HSE06@PBE predicts that the (010) surface of SnGeSiN4 in P21/m (6.2 Å film) has a calculated bandgap energy of 1.81 eV.
DFT-PBE gives the (100) surface of SrSc2HfGe2 in I4mm (6.3 Å film) a calculated bandgap energy of 0.00 eV.
DFT-PBE gives TiSi3C4(11-20) surface in P3m1, #156 (film 7.8 angstroms in thickness) a calculated bandgap energy of 0.80 eV.
DFT-HSE06 predicts that AgCuI2 in P3m1, #156 has a calculated bandgap energy of 2.50 eV.